Relaxed structures from a DFT study of CH on Se's site in free-standing monolayer 2H-WSe2

They can include metastable forms and reference structures, such as a clean host or a free molecule. Learned potentials proposed many of the starting structures, and made any amorphous part.

A slab (CHSe71W36, charge +1), relaxed in HSE06:
109
Lattice="19.7233 0 0 -9.8616 17.0809 0 0 0 19" pbc="T T F"
Se 0.004 1.899 7.524
Se 8.205 16.112 7.65
Se 3.293 1.891 7.688
Se 6.575 1.902 7.728
Se 9.865 1.9 7.736
Se 13.14 1.898 7.717
Se 16.42 1.901 7.658
Se -1.647 4.749 7.676
Se 4.944 4.749 7.711
Se 8.22 4.743 7.739
Se 11.502 4.749 7.735
Se 1.649 4.766 7.663
Se 14.791 4.75 7.72
Se -3.291 7.599 7.717
Se 0.002 7.607 7.704
Se 3.29 7.591 7.727
Se 6.577 7.596 7.736
Se 9.866 7.592 7.742
Se 13.147 7.592 7.738
Se -4.929 10.438 7.737
Se -1.646 10.439 7.732
Se 1.644 10.446 7.726
Se 4.935 10.438 7.734
Se 8.218 10.432 7.734
Se 11.507 10.439 7.74
Se -6.574 13.281 7.724
Se -3.288 13.287 7.735
Se 0.002 13.286 7.732
Se 3.281 13.279 7.723
Se 6.573 13.281 7.723
Se 9.868 13.276 7.715
Se -8.216 16.135 7.692
Se -4.911 16.122 7.7
Se -1.643 16.13 7.733
Se 1.637 16.134 7.726
Se 4.923 16.127 7.709
W 16.468 0.014 9.331
W -0.046 0.083 9.284
W -1.577 2.786 9.277
W 1.559 2.829 9.291
W 0.01 5.687 9.339
W 6.565 0 9.387
W 9.859 0.001 9.396
W 13.15 0.003 9.379
W 8.218 2.841 9.397
W 14.809 2.835 9.362
W 4.909 2.856 9.37
W 11.515 2.851 9.396
W -3.269 5.692 9.365
W 3.283 5.664 9.365
W 6.57 5.696 9.394
W 9.861 5.693 9.404
W 13.152 5.688 9.393
W -4.926 8.535 9.397
W -1.643 8.528 9.383
W 1.639 8.545 9.382
W 4.928 8.539 9.395
W 8.221 8.538 9.403
W 11.509 8.544 9.404
W -6.57 11.392 9.398
W -3.287 11.39 9.397
W 0 11.386 9.393
W 3.288 11.386 9.393
W 6.581 11.392 9.394
W 9.854 11.391 9.394
W -8.224 14.248 9.37
W -4.942 14.246 9.387
W -1.64 14.232 9.396
W 1.649 14.238 9.392
W 4.924 14.232 9.379
W 8.234 14.256 9.362
W -6.551 17.073 9.352
C 0.026 1.898 10.388
Se 3.201 1.903 10.992
Se 6.546 1.903 11.045
Se 13.175 1.896 11.045
Se 16.52 1.902 10.993
Se -1.601 4.66 10.981
Se 1.608 4.681 11.004
Se 4.915 4.736 11.045
Se 14.821 4.73 11.031
Se 0.004 7.562 11.032
Se 3.273 7.564 11.038
Se -6.59 13.306 11.05
Se 6.588 13.312 11.037
Se 9.863 13.309 11.039
Se -8.272 16.212 10.981
Se 4.966 16.151 11.017
Se 8.256 16.195 11.005
Se 9.867 1.898 11.059
Se 8.211 4.74 11.06
Se 11.512 4.744 11.063
Se -3.274 7.571 11.05
Se 6.568 7.591 11.061
Se 9.866 7.592 11.067
Se 13.156 7.584 11.061
Se -4.927 10.437 11.061
Se -1.642 10.426 11.052
Se 1.643 10.434 11.055
Se 4.933 10.44 11.056
Se 8.217 10.443 11.063
Se 11.504 10.449 11.06
Se -3.295 13.293 11.053
Se 0.006 13.285 11.057
Se 3.292 13.288 11.055
Se -4.944 16.142 11.051
Se -1.651 16.134 11.055
Se 1.652 16.138 11.053
H 0.022 1.887 11.476
